First-principles data

HfZrVTe6 (Cm)
functional: rVV10
theoretical density: 6.708 g/cm³
mean NN distance: 2.850 Å
lattice constant a: 15.05 Å
unit cell dimension b: 3.922 Å
cell parameter along the c axis: 9.575 Å
interaxial angle β in the conventional cell: 107.9 deg

monoclinic Ag4Hg2SiGeS8 (Pm, No. 6)
functional: HSE12s
absorption edge at α = 10 μm⁻¹: 3.067 eV
reflectance at 589 nm: 22.09 %
real refractive index (589 nm): 2.769
k at 589 nm: 0.104
real refractive index (193 nm): 2.434
k at 193 nm: 1.375